DFT results

crystal, space group, case, functional, ¹⁷O quadrupolar coupling constant CQ [MHz], local spin population from Voronoi analysis [electrons]
HfZrO4, Pc, "W on Hf's site next to Y on Zr's site, polar orthorhombic phase, Hf and Zr in alternate (001) planes, charge -1, spin 1, about C1 symmetry, nucleus: O with 1 W at 2.08 Å, 2 Zr at 2.14 to 2.25 Å and 1 Hf at 2.26 Å, 2.08 Å from the atom with the most spin", r2SCAN on HSE06 geometries, -2.63, 0.064